Fe2Co7Ni in P3m1 was studied in PBE, where its cell volume per atom equals 11.0 Å³ per atom.